First-principles data

| Formula | Symmetry | Case | Method | Remark | Result |
|---|---|---|---|---|---|
| RuAl | Pm-3m | random substitution of ruthenium by rhodium, 6.1 defects per 100 lattice sites, i.e. 12% of the Ru sublattice | PBEsol | - | typical Rh–Rh nearest-neighbor distance 3.79 angstrom; typical dNN(Rh→Ru) 2.97 angstrom; typical dNN(Rh→Al) 2.58 angstrom; typical Ru–Ru nearest-neighbor distance 2.97 angstrom; typical dNN(Ru→Al) 2.57 angstrom; typical Al–Al nearest-neighbor distance 2.96 angstrom |
| Rh35Ti65 (amorphous) | - | generated by melt quenching | PBEsol | a learned potential made the glass | typical nearest-neighbour Rh–Rh separation 2.78 angstrom; representative nearest-Ti distance for Rh atoms 2.47 angstrom; typical nearest-neighbour Ti–Ti separation 2.73 angstrom |